DFT results

| Compound | Space group | Case | Method | Density of states within about 0.4 eV of the Fermi level [states/eV per atom] |
|---|---|---|---|---|
| Mg3Au | P31m, trigonal | substitutional nickel on the gold site (Ni_Au), 1 out of 18 | PBEsol | 0.301 |
| AlGa | Amm2 | Mg substituting for Al (next to 8 Al and 2 Ga), 1 in 15 | PBEsol | 0.384 |